First-principles data

Formula  Case  Method  Remark  Average interatomic distance in the bonds that stretch [Å]
amorphous SiO2 with 4.1 OH per nm²  band of the symmetric N-C stretch of CH3 bonded to N (2 modes per cell) at the reacting site before the step O-H* + O-Hf(C5H5)(NMe2)2* → (O)2Hf(C5H5)(NMe2)* + HNMe2 (earlier: HfCp(NMe2)3 binds at O-H and loses NMe2 as HNMe2), 1.5 nm² cell  rev-vdW-DF2  one small patch, and a learned potential made the glass  1.466